First-principles data

Crystal & Space group & Case & Theory & Remark & ΔH$_f$ [eV per atom] & measured \\
\hline
Al$_2$GaYN$_4$ & C2/m, monoclinic & - & GGA-PBEsol & - & -1.1 & - \\
CdLi$_2$GeSe$_4$ & I$\bar{4}$2m, tetragonal & - & SevenNet-l3i5+D3(BJ) (machine-learned potential) & - & -0.8 & - \\
Co$_3$La$_2$Ge$_3$Si$_2$ & Ibam, orthorhombic & - & GGA-PBE & - & -0.6 & - \\
CuRu$_3$ & Pmm2, orthorhombic & - & PET-OMat-S (machine-learned potential) & - & 0.2 & - \\
SnO$_2$ & P6$_3$/mmc, hexagonal & - & GGA-PBEsol & - & -1.2 & SnO2 (tetragonal, P42/mnm): formation enthalpy -581 kJ/mol (293 K) \\
MnAgSrAs$_2$ & I$\bar{4}$m2, tetragonal & - & GGA-PBEsol & - & -0.4 & - \\
VNb$_2$CN$_2$ & P$\bar{3}$m1, trigonal & - & SevenNet-0 (machine-learned potential) & - & -0.8 & - \\
Ni$_3$PtGe$_4$ & Pm, monoclinic & - & GGA-PBE & - & -0.3 & - \\
TaAgS$_3$ & R3c, rhombohedral & - & vdW-DF-cx & - & -0.8 & - \\
SnSi$_5$ & Imm2, orthorhombic & - & GGA-PBEsol & - & 0.1 & - \\
Zn$_2$ScTe$_3$Cl & P$\bar{6}$m2, hexagonal & - & optB88-vdW & - & -0.7 & - \\
AlHfN2F & P-6m2 & - & GGA-PBE & - & -1.6 & - \\
ordered In$_{0.6}$Al$_{0.4}$As$_{0.8}$Sb$_{0.2}$ & R3m, rhombohedral & - & rSCAN & doubtful: it includes the strain energy of another functional's geometry & -0.4 & - \\
ordered Nb$_{0.8}$Ta$_{0.2}$N & I4/mmm, tetragonal & - & MACE-MPA-0 (machine-learned potential) & - & -1.0 & - \\
ordered CaZr$_{0.5}$Ti$_{0.5}$O$_3$ & P4/mmm, tetragonal & - & GGA-PBEsol & - & -3.2 & - \\
InB$_2$PAs$_2$ & P3m1, trigonal & - & MACE-MPA-0 (machine-learned potential) & - & 0.1 & - \\
Sn$_2$TiS$_3$Se$_3$ & - & 2D sheet & r²SCAN & - & -0.7 & - \\
YGa$_5$N$_6$ & Cm, monoclinic & - & PET-OMat-S (machine-learned potential) & - & -0.6 & - \\
CdNiLa$_2$Sb$_4$ & P$\bar{4}$m2, tetragonal & - & r²SCAN & - & -0.8 & - \\
CdSb4Te7 & P-3m1 & - & PBE+rVV10L & doubtful: it includes the strain energy of another functional's geometry & -0.1 & - \\
GeBi2Se2Te2 & R3m & - & rVV10 & - & -0.3 & - \\
MnNa$_5$O$_4$ & Pmn2$_1$, orthorhombic & ferromagnetic order & GGA-PBE & - & -1.5 & - \\
Sb3Te4 & P63/m & - & GGA-PBEsol & - & 0.0 & - \\
ZnSnPbTe$_3$ & P3m1, trigonal & - & rev-vdW-DF2 & - & -0.3 & - \\
In2GaN2Sb & P3m1 & - & GGA-PBEsol & - & 0.0 & - \\
ordered Sn$_{0.75}$Ge$_{0.25}$O$_2$ & Pmmm, orthorhombic & - & r²SCAN & - & -1.8 & - \\
SiGe & P3m1 & - & LDA & - & 0.0 & - \\
NaBr$_2$F & P4/mmm, tetragonal & - & GGA-PBEsol & - & -1.3 & - \\
Al$_3$CuNi$_2$ & Pm, monoclinic & - & SCAN & doubtful: it includes the strain energy of another functional's geometry & -0.3 & - \\
Ga3AlSe6 & Cm & - & GGA-PBE & - & -0.6 & - \\
MoPtS$_4$ & - & 2D sheet & BLYP & doubtful: it includes the strain energy of another functional's geometry & -0.2 & - \\
ordered WS$_{1.5}$Se$_{0.5}$ & P$\bar{6}$m2, hexagonal & P$\bar{6}$m2 configuration, 15% heteroatomic pairs & BLYP & doubtful: it includes the strain energy of another functional's geometry & -0.7 & - \\